DFT results

Within GGA-PBEsol, CaScS2 [P4/mmm] (on the lattice of CaYS2) is found to have a resistivity times mean free path, ρλ (in the basal plane) of 16.56 10⁻¹⁶ Ω m² and a resistivity times mean free path, ρλ (along c) of 18.00 10⁻¹⁶ Ω m².
AlV<sub>2</sub>Nb [I4/mmm] was studied in GGA-PBEsol, where its formation energy equals -0.10 eV per atom.
Within r²SCAN, AuCu<sub>2</sub> [Immm] is found to have a phonon-limited resistivity at 300 K of 2.8 μΩ cm.
Within rVV10, Bi<sub>2</sub>GaInS<sub>2</sub> [Cm] is found to have a volume of 29.3 Å³ per atom.